Simulation summary

Calculations on Hf5Rh4Zn [P4/mmm] with HISS yield a density of states within about 0.2 eV of the Fermi energy of 0.504 states/eV per atom. With PBEsol, we obtain for the (001) surface of Ni4InSn6 [I-42m] (4.7 Å film) a density of states within about 0.2 eV of the Fermi energy of 0.639 states/eV per atom. With HSE06, we obtain for the (110) facet of MgRuCoSi [F-43m] (d_slab = 10.3 Å) a density of states within about 0.2 eV of the Fermi energy of 0.332 states/eV per atom. With optB88-vdW, we obtain for PtZn3 [Pmmn] a density of states within about 0.2 eV of the Fermi energy of 0.281 states/eV per atom.